First-principles data

surface-bound CH₃ on the Si-terminated (112) plane of tetragonal-phase WSi₂ (surface cell area 1.24 nm²) was studied in rev-vdW-DF2 (remark: not checked against measurements; the surface itself rearranges; at best metastable in rev-vdW-DF2), where its ΔE_ads per adsorbate (mean, 11.3 nm^-2, negative = exothermic) equals -1.81 eV.